DFT results

r2SCAN+rVV10 run on silicon-nitrogen glass (54 at.% Si and 46 at.% N, 2.725 g/cm3) (remark: a learned potential made the glass) finished: electronic dielectric constant = 6.89, static dielectric constant = 11.0